crystal  system  theory  enthalpy of solution of Er substituting for Mo [eV]  solution energy of Er on the Mo site at saturation [eV]  Er_Mo defect relaxation volume ΔV_rel [Å³]
orthorhombic dimolybdenum carbide  dilute Er dopant  DFT (r2SCAN)  -0.03  1.19  7.5